Simulation summary

- InGaZnO4 in the amorphous state, O atom (bonded to 3 In and 1 Ga; 3.05 Å from the defect) at an O vacancy holding one H (charge +1; as H on metal; the missing O was bonded to 1 In, 1 Ga and 1 Zn; nearest metals Ga at 2.0 Å, In at 2.3 Å, Zn at 2.5 Å, Ga at 2.8 Å and Ga at 3.2 Å): LAK on r2SCAN geometries (remark: such values missed their lab check; a learned potential made the glass) electric quadrupole coupling constant C_Q of the O-17 nucleus 1.35 MHz